First-principles data

transition-state theory on PBE0-D3(BJ) gives the gas-phase reaction Mo(Me-amd)3 + NH3 → Mo(NH2)(Me-amd)2 + HMe-amd (Me-amd: N,N'-dimethylacetamidinato) (remark: not checked against measurements; the saddle lies below the separated products; a ground state's spin is unsure; the reactants first form a complex; the barrier from the reactants' complex may be much higher) a log10 of the rate per molecule in s⁻¹ under 100 Pa of the co-reactant (200 °C) of -1.2, a log10 of the rate per molecule in s⁻¹ under 100 Pa of the co-reactant (300 °C) of 0.7 and a log10 of the rate per molecule in s⁻¹ under 100 Pa of the co-reactant (400 °C) of 2.1.